DFT results

| Compound | Symmetry | Functional | Surface energy per unit area [J/m2] |
|---|---|---|---|
| Rh2Ge3Te3 (001) surface | P1, triclinic | r2SCAN+rVV10 | 0.80 |